CrCo4Ga3 [P4/mmm, no. 123]
functional: v2-sregTM
remark: doubtful: the average over energy may be far from the value at the Fermi level itself, and can even change the other way
spin polarization around the Fermi energy: 52.70 %

Sc4Rh2AuCu [R-3m]
functional: PET-MAD-S 1.6 (machine-learned potential)
frequency of the lowest Γ-point optical mode (negative values denote imaginary frequencies): 68.85 cm-1

RuCo2Ni [P4/mmm, no. 123], gold replacing ruthenium, doped with 25% gold
functional: r2SCAN meta-GGA
unit cell dimension a: 3.569 angstrom
lattice parameter c: 3.751 angstrom
avg. dopant–NN distance (12 neighbors): 2.596 angstrom
ΔV_atom/V_atom: 1.955 %

Fe3Pt [P6_3/mmc, no. 194]
functional: GGA-PBEsol
E_form: -0.02 eV atom⁻¹

Mg4RhNi [P4/mmm, no. 123]
functional: TM
remark: doubtful
electronic density of states near the Fermi level (within about 0.2 eV): 0.398 states/eV per atom

SrAcFeO4 [I4mm, no. 107], cobalt replacing iron, substitution level 1/5
functional: r2SCAN meta-GGA
unit cell dimension a: 3.884 angstrom
lattice parameter c: 12.98 angstrom
avg. dopant–NN distance (4 neighbors): 1.920 angstrom
ΔV_atom/V_atom: -1.143 %

Pd3Te2 [R32, no. 155], neutral palladium antisite on the tellurium site, 35 atoms/cell
functional: r2SCAN meta-GGA
avg. 1NN radial relaxation around the defect (+ outward, − inward): -0.018 angstrom
greatest distance moved by any host atom: 0.100 angstrom

Au5Ag(100) surface [Cmmm, no. 65], 12.4 Å slab
functional: SOGGA
remark: doubtful: it includes the strain energy of another functional's geometry
surface energy σ: 1.29 J/m²

Al2BAs3(010) surface [Imm2, no. 44], 22.8 Å slab
functional: LAK
E_vac − E_CBM: 3.84 eV

Nb4Co4SiGe3 [P-43m, no. 215]
functional: GGA-PBEsol
remark: doubtful
directionally averaged hole effective mass (harmonic mean): 0.561 m_0

Mg3La(0001) surface [P6_3/mmc, no. 194], 10.5 Å slab
functional: r2SCAN meta-GGA
remark: doubtful
electronic density of states near the Fermi level (within about 0.2 eV): 0.846 states/eV per atom

Zn4S2SeTe [P3m1, no. 156], neutral selenium interstitial, 32 atoms/cell
functional: HSE06 hybrid DFT
computed largest energy gap near the Fermi level: 1.623 eV
computed energy separation between the highest filled and lowest empty states: 1.623 eV